Q: What does vdW-DF2 give for enolic acetylacetone (acacH) on clean Mo(110) (undissociated, 0.89 molecules/nm²)?
A: The shortest bond from adsorbate O to surface Mo is 2.10 Å.

Q: What does vdW-DF2 give for OH(ads) on bare β-phase Mo2N(001) (undissociated, 0.69 molecules/nm²) (remark: the surface is metastable, as it has a lower form)?
A: The shortest bond from adsorbate O to surface Mo is 1.99 Å.